At the r2SCAN level, La3CuO2S3 (space group Pnma) (at 600 K) shows an a-axis lattice thermal conductivity of a single 100 nm grain of 1.2 W m⁻¹ K⁻¹, a lattice thermal conductivity along the b axis within a single 100 nm grain of 1.9 W m⁻¹ K⁻¹ and an intragranular κ_lat along the c axis (grain size 100 nm) of 0.86 W m⁻¹ K⁻¹.

At the r2SCAN level, YScZn2Sn2 (space group P63/mmc) shows a plasma frequency along the a axis of 2.5 eV and a Drude plasma energy ħω_p in the c direction of 1.8 eV.